Simulation summary

## orthorhombic Si2CN4 (space group #41), scandium-on-carbon substitution (Sc_{C})
DFT (r2SCAN) results
remark: this charge state isn't settled
Sc–N nearest-neighbour bond length for charge -3: 1.93 Å
displacement of Sc from the lattice site in charge state -3: 1.64 Å